Computed values

[transition-state theory on rev-vdW-DF2//r2SCAN+rVV10] bare (110) face of copper, HfCl4 adsorbed on a full inhibitor layer of (dimethylamino)trimethylsilane (bound by SiMe3(NMe2) → SiC5H14N* + ½ H2; 1.9 per nm²), less one molecule per cell,, lateral cell area 1.08 nm², under 10 Pa of gas (remark: not checked against measurements; the inhibitors move aside, over an unknown barrier; with estimated vibrations): log10 θeq of the intact molecule at 250 °C, neglecting reactions = 0.0
[transition-state theory on optB88-vdW//r2SCAN+rVV10] Cl-terminated Si₀.₅Ge₀.₅(100)-(2×1) (one Cl per dimer atom), reaction GeCl4 → GeCl3* + Cl* (opening one of the surface's Si-Ge bonds), lateral cell area 1.22 nm², under 10 Pa of gas (remark: r2SCAN+rVV10 missed its lab check on sticking probabilities; a lower path may exist; one random arrangement of the alloy; the product can fall back, so it assumes a further step that takes 1 s): log10 of the site-normalized net reaction rate in s⁻¹ at 150 °C, with competing channels neglected = -25.4, log10 of the site-normalized net reaction rate in s⁻¹ at 250 °C, with competing channels neglected = -20.4, log10 of the site-normalized net reaction rate in s⁻¹ at 350 °C, with competing channels neglected = -17.6, log10 of the site-normalized net reaction rate in s⁻¹ at 450 °C, with competing channels neglected = -16.8